According to optB88-vdW//rev-vdW-DF2, the reaction IrO* → Ir* + O* on Ir(111) precovered with 7.8 O per nm² (simulation cell of 1.03 nm² in the surface plane) (remark: the same calculation in rev-vdW-DF2 missed its lab check on clean surfaces' barriers) has an activation barrier relative to the adsorbed reactant of 2.42 eV and a coverage-induced shift of the transition-state energy from its clean-surface value, both relative to the gas phase of 1.98 eV.

According to RPBE//rev-vdW-DF2, the reaction SiH3F* → SiH2F* + H* on Si-terminated tetragonal MoSi2(112) has an activation barrier relative to the adsorbed reactant of 0.38 eV and a transition-state energy relative to the gas-phase reactant of 0.47 eV.